First-principles data

Within r2SCAN, La$_2$PtSn$_3$ [Pmm2] is found to have a per-atom electron population of the occupied La(5d) states of 2.1, a La 5d-band center vs. E$_F$ (occupied states) of -2.30 eV, a per-atom electron population of the occupied La(4f) states of 0.2, a La 4f-band center vs. E$_F$ (occupied states) of -1.66 eV, a per-atom electron population of the occupied Pt(5d) states of 9.1 and a Pt 5d-band center vs. E$_F$ (occupied states) of -3.42 eV.

CaPbSe$_4$Sr$_2$ [P2/m] was studied in r2SCAN + SOC, where its energy separation of the spin-split valence bands equals 0.00 meV, its coefficient α of the SOC-induced valence-band spin splitting equals 0.00 eV Å, its CB spin splitting equals 0.00 meV and its CB spin-splitting coefficient α equals 0.00 eV Å.

Within r2SCAN, Bi$_3$Sc$_{10}$Sn$_3$ [P$\bar{6}$2m] is found to have a local magnetic moment on Sn of -0.05 Bohr magnetons and a local magnetic moment on Bi of -0.04 Bohr magnetons.

Within r2SCAN + SOC, B$_3$Ca$_4$GdO$_{10}$ [Cm] is found to have a Gd orbital magnetic moment (spin quantization axis along [−0.06 1 −0.07]) of 0.012 Bohr magnetons and a Gd orbital magnetic moment (spin quantization axis along [1 0.02 0.90]) of 0.012 Bohr magnetons.